{"formula": "CdPSe3", "sg": "No. 148", "case": "2D sheet, 1 layer", "xc": "LDA", "ionisation energy [eV]": 5.83}
{"formula": "VPt2Se6", "sg": "C2/m", "case": "sheet, 2 layers", "xc": "PBE", "remark": "doubtful: the cells may differ in a second way, such as a distortion that only some of them made, so their differences needn't come from the stated change", "ionisation energy [eV]": 5.02}
{"formula": "tantalum pentoxide(010) surface", "sg": "No. 65", "case": "13.1 Å film", "xc": "r²SCAN", "ionisation energy [eV]": 5.89}
{"formula": "InGaAlAs3(010) surface", "sg": "No. 44", "case": "6.2 Å film", "xc": "r²SCAN", "ionisation energy [eV]": 5.24}